Computed values

Calculations on A-type Y2O3 with HSE06 yield a calculated widest band gap in the vicinity of the Fermi level of 5.770 eV and a calculated HOMO-LUMO gap of 5.770 eV. Experiment gives Y2O3 (cubic, Ia-3) a band gap of 5.6 eV.